Calculated properties

At the transition-state theory on rev-vdW-DF2//r2SCAN+rVV10 level, the reaction AsH3(g) → AsH2* + H* (dissociative adsorption; AsH2 goes to the Ga atom and H to the As atom) at two bonded surface atoms (bare Ga and bare As) on bare GaAs (110) slab subjected to −1.5% in-plane strain (surface supercell of 1.31 nm²) (remark: r2SCAN+rVV10 missed its lab check on barriers) shows a log10 of the rate of crossing the barrier in s⁻¹ (from the gas at 1 Torr, per free site, 400 °C) of -1.8, a log10 of the rate of crossing the barrier in s⁻¹ (from the gas at 1 Torr, per free site, 550 °C) of -0.9, a log10 of the rate of crossing the barrier in s⁻¹ (from the gas at 1 Torr, per free site, 700 °C) of -0.2, a log10 of the rate constant of crossing the barrier in s⁻¹ (from the adsorbed state, 400 °C) of 5.2, a log10 of the rate constant of crossing the barrier in s⁻¹ (from the adsorbed state, 550 °C) of 6.6 and a log10 of the rate constant of crossing the barrier in s⁻¹ (from the adsorbed state, 700 °C) of 7.6.
At the transition-state theory on rev-vdW-DF2//r2SCAN+rVV10 level, the etch step O3(g) → O (on 1 Se) + O2 (near the surface, with no covalent bond to it) (O3 breaking its O-O bond) on monolayer WSe$_{2}$ sheet (cell area 1.51 nm²) (remark: not checked against measurements; a spin crossing wasn't calculated) shows a log10 of the rate of crossing the barrier in s⁻¹ (from the gas at 1 Torr, per free site, 25 °C) of -3.6, a log10 of the rate of crossing the barrier in s⁻¹ (from the gas at 1 Torr, per free site, 250 °C) of -0.7, a log10 of the rate of crossing the barrier in s⁻¹ (from the gas at 1 Torr, per free site, 600 °C) of 1.0, a log10 of the rate constant of crossing the barrier in s⁻¹ (from the adsorbed state, 25 °C) of 2.0, a log10 of the rate constant of crossing the barrier in s⁻¹ (from the adsorbed state, 250 °C) of 6.7 and a log10 of the rate constant of crossing the barrier in s⁻¹ (from the adsorbed state, 600 °C) of 9.2.
According to transition-state theory on rev-vdW-DF2//r2SCAN+rVV10, the etch step SF6(g) → 2 F (each on 2 Ni) + SF4 (on 2 Ni), where the SF4 is held only through its F, with no bond from its S to the surface (SF6 breaking its S-F bond) on Ni (100) surface, no adsorbates (cell area 0.96 nm²) (remark: not checked against measurements) has a log10 of the rate of crossing the barrier in s⁻¹ (from the gas at 1 Torr, per free site, 25 °C) of 4.1, a log10 of the rate of crossing the barrier in s⁻¹ (from the gas at 1 Torr, per free site, 250 °C) of 4.2 and a log10 of the rate of crossing the barrier in s⁻¹ (from the gas at 1 Torr, per free site, 600 °C) of 4.5.
According to transition-state theory on HSE06-D3(BJ)//r2SCAN+rVV10, the etch step F2(g) → F (on a further Si and a further Ge) + F (on a further Si), with the surface's Si-Ge parted (the first reaction of F2 near the Si-Ge dimer bond of (*GeF)(*Si)2SiF) on (100) surface of Si$_{0.5}$Ge$_{0.5}$ in the 2×1 reconstruction with one F at each end of every dimer (near the site: one Ge that starts bonded to F at 1.75, Si at 2.40, Si at 2.47 and Ge at 2.44 Å, 1.22 nm² cell) (remark: r2SCAN+rVV10 missed its lab check on barriers; another bond may react more easily; one random arrangement of the alloy) has a log10 of the rate of crossing the barrier in s⁻¹ (from the gas at 1 Torr, per free site, 25 °C) of -0.6, a log10 of the rate of crossing the barrier in s⁻¹ (from the gas at 1 Torr, per free site, 250 °C) of 0.8 and a log10 of the rate of crossing the barrier in s⁻¹ (from the gas at 1 Torr, per free site, 600 °C) of 1.7.
At the transition-state theory on HSE06-D3(BJ)//r2SCAN+rVV10 level, the reaction SiHCl3(g) → SiCl3* + H* (dissociative adsorption; SiCl3 goes to the Sn atom and H to the Ge atom) at neighbouring atoms of two dimers in one row (bare Ge and bare Sn) on clean germanium (001) surface with a 2×1 reconstruction (surface supercell of 2.56 nm²) (remark: r2SCAN+rVV10 missed its lab check on barriers) shows a log10 of the rate of crossing the barrier in s⁻¹ (from the gas at 1 Torr, per free site, 300 °C) of -0.6, a log10 of the rate of crossing the barrier in s⁻¹ (from the gas at 1 Torr, per free site, 400 °C) of -0.3, a log10 of the rate of crossing the barrier in s⁻¹ (from the gas at 1 Torr, per free site, 500 °C) of -0.1, a log10 of the rate constant of crossing the barrier in s⁻¹ (from the adsorbed state, 300 °C) of 5.6, a log10 of the rate constant of crossing the barrier in s⁻¹ (from the adsorbed state, 400 °C) of 6.5 and a log10 of the rate constant of crossing the barrier in s⁻¹ (from the adsorbed state, 500 °C) of 7.2.
At the transition-state theory on rev-vdW-DF2//r2SCAN+rVV10 level, the etch step Cl2(g) → Cl (on a further Si) + Cl (on a further Si), with the surface's Si-Si and Si-Si parted, and Si-H formed (the first reaction of Cl2 near the Ge-Si back bond of (*Si)GeCl3) on Si(111), with one H on each top Si atom (1.15 nm² cell) (remark: r2SCAN+rVV10 missed its lab check on barriers; another bond may react more easily) shows a log10 of the rate of crossing the barrier in s⁻¹ (from the gas at 1 Torr, per free site, 25 °C) of -3.1, a log10 of the rate of crossing the barrier in s⁻¹ (from the gas at 1 Torr, per free site, 250 °C) of -0.8, a log10 of the rate of crossing the barrier in s⁻¹ (from the gas at 1 Torr, per free site, 600 °C) of 0.6, a log10 of the rate constant of crossing the barrier in s⁻¹ (from the adsorbed state, 25 °C) of 2.8, a log10 of the rate constant of crossing the barrier in s⁻¹ (from the adsorbed state, 250 °C) of 6.7 and a log10 of the rate constant of crossing the barrier in s⁻¹ (from the adsorbed state, 600 °C) of 8.7.
At the transition-state theory on HSE06-D3(BJ)//r2SCAN+rVV10 level, the ligand transfer F* + SiHCl(CH3)2 → Cl* + SiHF(CH3)2, which hands Cl to a top Hf atom (originally bonded to 6 F) on HfOF$_{2}$ (amorphous) (cell area 1.39 nm²) (remark: r2SCAN+rVV10 missed its lab check on barriers; a higher saddle may lie on the way; one site of one small amorphous model; the barrier may be largely the molecule's release from another site) shows a log10 of the rate of crossing the barrier in s⁻¹ (from the gas at 1 Torr, per free site, 150 °C) of -1.7, a log10 of the rate of crossing the barrier in s⁻¹ (from the gas at 1 Torr, per free site, 250 °C) of -1.3, a log10 of the rate of crossing the barrier in s⁻¹ (from the gas at 1 Torr, per free site, 350 °C) of -1.1, a log10 of the rate constant of crossing the barrier in s⁻¹ (from the adsorbed state, 150 °C) of -0.5, a log10 of the rate constant of crossing the barrier in s⁻¹ (from the adsorbed state, 250 °C) of 1.9 and a log10 of the rate constant of crossing the barrier in s⁻¹ (from the adsorbed state, 350 °C) of 3.5.
According to transition-state theory on rev-vdW-DF2//r2SCAN+rVV10, the reaction O-AlMeCl* + H2O → O-AlCl(OH)* + CH4 (co-reactant's ligand exchange; following O-H* + AlMe2Cl → O-AlMeCl* + CH4; the grafted Al is bonded to two O and one OH of the surface) on hydroxylated m-HfO$_{2}$(001) (7.6 bridging OH nm⁻²) (simulation cell of area 1.06 nm²) (remark: r2SCAN+rVV10 missed its lab check on barriers; the barrier may be largely the molecule's release from another site) has a log10 of the rate of crossing the barrier in s⁻¹ (from the gas at 1 Torr, per free site, 200 °C) of 1.2, a log10 of the rate of crossing the barrier in s⁻¹ (from the gas at 1 Torr, per free site, 300 °C) of 1.3, a log10 of the rate of crossing the barrier in s⁻¹ (from the gas at 1 Torr, per free site, 400 °C) of 1.4, a log10 of the rate constant of crossing the barrier in s⁻¹ (from the adsorbed state, 100 °C) of 0.2, a log10 of the rate constant of crossing the barrier in s⁻¹ (from the adsorbed state, 200 °C) of 2.8 and a log10 of the rate constant of crossing the barrier in s⁻¹ (from the adsorbed state, 300 °C) of 4.6.